Calculated properties

Compound	Case	Theory	Remark	Quadrupole coupling C_Q of ¹¹⁵In [MHz]	Field-gradient asymmetry η
amorphous 2:1:2 indium-gallium-zinc oxide	In atom (with a share of the trapped electrons; neighbours O at 2.15, 2.15, 2.17 and 2.20 Å; nearest metal Zn at 2.73 Å; 1.88 Å from the defect) at an O vacancy (charge 0; the missing O was bonded to 1 In, 1 Ga and 2 Zn; nearest metals Zn at 1.5 Å, Ga at 1.7 Å, In at 1.9 Å, Zn at 2.6 Å and Zn at 3.6 Å)	HSE06 on r2SCAN geometries	such values missed their lab check, which had only other elements; a learned potential made the glass	-83	0.63